Simulation summary

Task: estimate the LDA result for Ti2MoAu (Fm-3m, No. 225).
Answer: electronic density of states near the Fermi level (within about 0.2 eV) 0.950 states/eV per atom, avg. Fermi velocity vF 3.232 10⁵ m/s, Hill shear modulus 65.71 GPa, polycrystalline Young's modulus (Hill) 177.5 GPa, second-order elastic constant C11 273.0 GPa and second-order elastic constant C12 160.1 GPa